crystal & space group & functional & result \\
\hline
orthorhombic CaNbO$_{2}$N & Pmc2$_{1}$ & r²SCAN & Nb 4d PDOS per atom integrated over occupied states 2.7; centre of gravity of the occupied Nb 4d states with respect to the top of the valence band -3.74 eV; O 2p PDOS per atom integrated over occupied states 5.0; centre of gravity of the occupied O 2p states with respect to the top of the valence band -3.12 eV; N 2p PDOS per atom integrated over occupied states 4.2; centre of gravity of the occupied N 2p states with respect to the top of the valence band -1.90 eV \\
trigonal FrPtAtO$_{6}$ & P312 & r²SCAN & Pt 5d PDOS per atom integrated over occupied states 7.4; centre of gravity of the occupied Pt 5d states with respect to the top of the valence band -3.94 eV; At 6p PDOS per atom integrated over occupied states 1.7; centre of gravity of the occupied At 6p states with respect to the top of the valence band -5.85 eV; O 2p PDOS per atom integrated over occupied states 4.8; centre of gravity of the occupied O 2p states with respect to the top of the valence band -2.85 eV \\
Nb14MoGa & P4/mmm & r²SCAN & Ga 4p PDOS per atom integrated over occupied states 2.3; mean energy of the filled gallium 4p states measured from the Fermi level -2.73 eV \\
orthorhombic intermetallic LaAuGa$_{3}$ & Cmcm & r²SCAN & Ga 4s PDOS per atom integrated over occupied states 1.1; mean energy of the filled gallium 4s states measured from the Fermi level -6.64 eV; Ga 4p PDOS per atom integrated over occupied states 2.1; mean energy of the filled gallium 4p states measured from the Fermi level -3.46 eV \\
C8H5BrO4 & P-1 & r2SCAN+rVV10 & C 2p PDOS per atom integrated over occupied states 2.6; centre of gravity of the occupied C 2p states with respect to the top of the valence band -4.93 eV; H 1s PDOS per atom integrated over occupied states 0.6; centre of gravity of the occupied H 1s states with respect to the top of the valence band -6.30 eV; O 2p PDOS per atom integrated over occupied states 4.7; centre of gravity of the occupied O 2p states with respect to the top of the valence band -4.05 eV \\
cubic intermetallic YbGa & Pm$\bar{3}$m & r²SCAN & Yb 5d PDOS per atom integrated over occupied states 1.8; mean energy of the filled ytterbium 5d states measured from the Fermi level -3.13 eV; Yb 4f PDOS per atom integrated over occupied states 13.7; mean energy of the filled ytterbium 4f states measured from the Fermi level -0.39 eV; Ga 4s PDOS per atom integrated over occupied states 1.0; mean energy of the filled gallium 4s states measured from the Fermi level -6.20 eV \\
rhombohedral intermetallic Zr$_{2}$Ir$_{3}$In$_{2}$ & R$\bar{3}$m & r²SCAN & In 5p PDOS per atom integrated over occupied states 2.2; mean energy of the filled indium 5p states measured from the Fermi level -3.62 eV \\
orthorhombic intermetallic FeNi$_{2}$Rh$_{3}$ & Cmmm & r²SCAN & Fe 3d PDOS per atom integrated over occupied states 6.5; mean energy of the filled iron 3d states measured from the Fermi level -3.40 eV; Ni 3d PDOS per atom integrated over occupied states 8.7; mean energy of the filled nickel 3d states measured from the Fermi level -2.19 eV; Rh 4d PDOS per atom integrated over occupied states 8.3; mean energy of the filled rhodium 4d states measured from the Fermi level -2.84 eV \\
MnNi5 & P-62m & r²SCAN & Mn 3d PDOS per atom integrated over occupied states 5.7; mean energy of the filled manganese 3d states measured from the Fermi level -2.59 eV; Ni 3d PDOS per atom integrated over occupied states 8.8; mean energy of the filled nickel 3d states measured from the Fermi level -2.20 eV \\
YCuSe2 & Pnma & r²SCAN & Y 4d PDOS per atom integrated over occupied states 1.8; Cu 3d PDOS per atom integrated over occupied states 9.8; centre of gravity of the occupied Cu 3d states with respect to the top of the valence band -1.91 eV; Se 4p PDOS per atom integrated over occupied states 4.8; centre of gravity of the occupied Se 4p states with respect to the top of the valence band -3.04 eV \\
Cu5Zn4 & I4/mmm & r²SCAN & Cu 3d PDOS per atom integrated over occupied states 9.8; mean energy of the filled copper 3d states measured from the Fermi level -3.30 eV; Zn 3d PDOS per atom integrated over occupied states 10; mean energy of the filled zinc 3d states measured from the Fermi level -7.86 eV \\
tetragonal strontium palladium gold arsenide Sr$_{2}$Pd$_{3}$AuAs$_{4}$ & P$\bar{4}$m2 & r²SCAN & As 4p PDOS per atom integrated over occupied states 3.9; mean energy of the filled arsenic 4p states measured from the Fermi level -3.51 eV \\